Computed values

crystal, symmetry, theory, adsorption energy of CO [eV]
Sc2Ti5O13(001) slab, "Cmcm, orthorhombic", r²SCAN, -0.49